Calculations on a surface Co atom (bonded to 9 Co, and to N of the adsorbate; 0.4 Å above the adsorbate-free surface's top heavy atom) beside intact adsorbed SiMe3(NMe2) on pristine Co(0001) (adsorption density 1.19 nm⁻²) with r²SCAN ΔSCF on r²SCAN+rVV10 geometries (remark: its lab check passed, but had no case like this; its calibration, in a metal, may not carry over; about the mean of a spin-split line) yield a Co 2p3/2 BE (vs. E_F, one-point calibration to experiment) of 778.26 eV.